DFT results

scheelite-type calcium molybdate [I41/a]
functional: r2SCAN meta-GGA
static dielectric constant κ: 11
experiment: static permittivity 10.8 (ceramic, microwave frequency)

Ta4CoSi [I422]
functional: TM
volume: 16 A^3/atom

MgHgZn2S4 [R3m], -2.4% biaxial strain in the (0001) plane
functional: r2SCAN meta-GGA
lowest optical-branch frequency at the BZ center (negative for an imaginary mode): 27.99 1/cm

Mo3Rh2Co [P-6m2]
functional: mBEEF
calculated energy band gap: 0.0 eV

Hg8SSe7 [P3m1]
functional: r2SCAN meta-GGA
lowest optical-branch frequency at the BZ center (negative for an imaginary mode): 12.56 1/cm

Zr6Cr3Ir2Pd [Cmmm]
functional: r2SCAN meta-GGA
volume: 18 A^3/atom

K2TlAsCl6 [R3], +1.6% biaxial strain in the (11-20) plane, other dimensions held
functional: HSE06 hybrid DFT
remark: doubtful: the cells may differ in a second way, such as a distortion that only some of them made, so their differences needn't come from the stated change
calculated energy band gap: 3.3 eV

KAgZnSeS [P-1]
functional: PBEsol+D3(BJ)
E_f: -0.7 eV/atom